HSE06 on r2SCAN geometries gives an O atom (neighbours Ga at 1.97 Å (which has 5 O), Ga at 1.97 Å (5 O), Ga at 2.03 Å (4 O), Zn at 2.14 Å (5 O); 2.9 Å from the defect) at an O vacancy (charge +1; the missing O was bonded to 2 Ga and 2 Zn; nearest metals Ga at 2.0 Å, Ga at 2.1 Å, Zn at 2.5 Å, Zn at 2.7 Å and Ga at 3.1 Å) in amorphous gallium zinc oxide with an atomic Ga:Zn ratio of 5:1 (remark: a learned potential made the glass; this form is never the stable one in HSE06) an atomic s spin population ρ_s in the PAW sphere of 0.012 electrons and a p-electron spin moment of the atom within its PAW sphere of 0.055 electrons. DFT (PBEsol) gives a P substitutional on Si (PSi) in tantalum disilicide (TaSi2) (space group P6222, no. 180) (remark: not checked against measurements) an E_f − E_f,min for P sites, Ta-rich limit bounded by zero native defect formation energy of 0.00 eV, an E_f − E_f,min for P sites, Si-rich limit bounded by zero native defect formation energy of 0.02 eV and a defect formation energy relative to the lowest-energy P site, with chemical potentials halfway between their extremes of 0.00 eV. PBE0-D3(BJ) gives gaseous [MoBr4]2 (remark: a ground state's spin is unsure) a closest Mo-Br separation between the central atom and its ligands of 2.377 angstrom, a maximum Mo-Br distance between the central atom and its ligands of 2.755 angstrom, an IAO partial charge of the central Mo atom of 0.92 e, a q(Mo) of the central atom from Bader analysis of 1.61 e and an interatomic distance between the two central atoms of 3.955 angstrom. r2SCAN-D4/SMD//B3LYP-D4 gives the aqueous cleavage of the Si-N bond of Si(NHSiH3)(NH2)2-NHSiH3 (a cluster model of silicon nitride) by HF2⁻ (3 further explicit waters, etchant at 1 mol/L, associative path) (remark: this method missed its lab check; probably overstates the barrier, as another protonated group would leave first; ωB97M-V's Si-N barriers are far below those from measured etch rates) a free energy of activation ΔG_act (25 °C, max. rise from reactants or any prior minimum) of 55.8 kJ/mol and a log10 of the Eyring rate constant per bond (s⁻¹) at 25 °C and 1 M etchant of 3.0. hybrid DFT (HSE06) predicts that H_i in a-In-Ga-O (In:Ga = 2:1) (180-atom sample no. 1) (remark: a learned potential made the glass; not checked against measurements; the RPA puts such levels lower in energy) has an E_CBM − ε(+1/-1) for the lowest-energy site at each q (hydride only at q = -1) of -1.22 eV and an energy of the conduction band minimum relative to the (+1/-1) transition level, between each charge state's most favourable site of -0.78 eV. ωB97M-V/SMD//B3LYP-D4 gives the third intermediate in the aqueous cleavage of the Si-N bond of Si(NH2)2F-NHSiH3 (a cluster model of silicon nitride) by H3PO4 (6 further explicit waters, etchant at 1 mol/L, associative path; at this point: adduct) a Si–N(leaving group) Wiberg bond index of 0.70, an intrinsic atomic orbital (IAO) charge on the Si center of 1.78 e and an intrinsic atomic orbital (IAO) charge of the departing nitrogen of -1.18 e. DFT (r2SCAN) gives the bcc W(110) / D023 Al3Zr(114) junction (listed from the bottom up, matched at 16:2 surface cells, strained by up to 1.6%, each crystal's close-packed rows turned from the last one's by 15°) (remark: this method missed its lab check; an idealized interface) a W_a for Al3Zr over W of 3.82 J/m². rev-vdW-DF2 gives CH3CH2CH3(a) → CH3CH2CH2(a) + H(a) on Al3Sc(111)-Al/Sc (remark: this method missed its lab check) a transition-state energy relative to the adsorbed reactant of 1.34 eV and an apparent activation barrier, referenced to the gas-phase reactant of 0.95 eV. PBEsol on rescaled r2SCAN geometries predicts that an isolated [100] wire in vacuum, 0.48 nm in diameter, of PtAl (space group P213, no. 198) (6 atoms per repeat, as Al3Pt3) (remark: not checked against measurements; partly reconstructed from the ideal cut) has a per-atom excess energy E_exc vs. bulk (0 K) of 1.489 eV per atom and a (E − E_bulk)/A at 0 K (A the nominal surface area) of 1.97 J/m². r2SCAN-D4//ωB97X-D3(BJ) predicts that the gas-phase ion-pair formation e⁻ + SnH(OMe) → SnH⁺ + OCH3⁻ + e⁻ (remark: not checked against measurements) has a 0 K thermochemical threshold energy of 9.21 eV. optB88-vdW//rev-vdW-DF2 predicts that the reaction HCHO* → HCO* + H* on Al/Rh-terminated RhAl(110) (remark: not checked against measurements) has an energy change of the surface reaction, each species adsorbed on its own of -0.16 eV. ωB97M-V/SMD//B3LYP-D4 gives the aqueous oxidation of the Si-Si bond of SiH3-SiH3 (a cluster model of silicon) by H2O2 with F⁻ (3 further explicit waters, etchant at 1 mol/L, its parts already together, multistep oxidation) (remark: this method missed its lab check; the change with temperature is unreliable) a free energy of activation ΔG_act (80 °C, max. rise from reactants or any prior minimum) of 110.3 kJ/mol and a log10 k (Eyring, per bond, k in s⁻¹, 80 °C, 1 M preassociated etchant) of -3.4. RPBE on rescaled rev-vdW-DF2 geometries predicts that I in place of one Rh atom in the top plane of the Rh(100) surface (I relaxes off the site) (remark: the same calculation in rev-vdW-DF2 missed its lab check on pure metals; metastable, as the impurity lies lower away from the site) has a ΔE for host + HI(g) → host with I replacing one Rh + ½ H2(g) + Rh(s) of -1.08 eV and a ΔE_seg (this site minus the equivalent site at 3.7 Å depth) of -3.83 eV. DFT (r2SCAN) predicts that the hcp Ru(0001) / C2/m CuAl(010) junction (listed from the bottom up, matched at 11:1 surface cells, strained by up to 2.7%, each crystal's close-packed rows turned from the last one's by 5°) (remark: an idealized interface; a lower structure may exist) has a Bader charge per area on the lower Ru (positive = electron loss) of -8.3 e/nm² and a Q_Bader/A of the upper CuAl of 8.3 e/nm². transition-state theory on RPBE with r2SCAN+rVV10's prefactor predicts that a single Rh atom adsorbed on TiN(111) with a complete O overlayer at the bulk-continuation N sites (remark: the same calculation in r2SCAN+rVV10 missed its lab check on barriers; an idealized termination) has a per-path rate constant for hopping in the lowest-barrier direction at 25 °C of 1e+10 s⁻¹, a per-path rate constant for hopping in the lowest-barrier direction at 100 °C of 3.2e+10 s⁻¹ and a per-path rate constant for hopping in the lowest-barrier direction at 250 °C of 1.1e+11 s⁻¹. HSE06-D3(BJ) on r2SCAN+rVV10 geometries predicts that the ZrSe2 (top)/GaSe (bottom) bilayer with antiparallel orientation and AbbA BaC stacking (sites lettered from the bottom, anions in capitals, strained to a common lattice) (remark: not checked against measurements) has an electrostatic potential offset between vacuum plateaus (top minus bottom) of -7.6 mV.